{"formula": "three-reactant thermal ALD of rhodium on the Rh(111) facet, with a [RhCl(PF₃)₂]2 dose, then an O₂ dose, then a H₂ dose", "case": "doses: 10 Pa for 2 s then 100 Pa for 10 s then 100 Pa for 10 s, with 5 s purges", "xc": "a mean-field microkinetic model on RPBE//rev-vdW-DF2 (worse than guessing on published processes)", "remark": "this model missed its lab check; self-limited growth", "net Rh growth per cycle (100 °C) [atoms/nm²]": 3.0, "net Rh growth per cycle (200 °C) [atoms/nm²]": 6.5, "net Rh growth per cycle (300 °C) [atoms/nm²]": 6.8}